DFT results

Compound & Symmetry & System & Functional & V/N [Å3/atom] \\
\hline
tetragonal niobium phosphide & I41md, No. 109 & +3% isotropic strain within the (001) plane & DFT (PBE) & 16.5 \\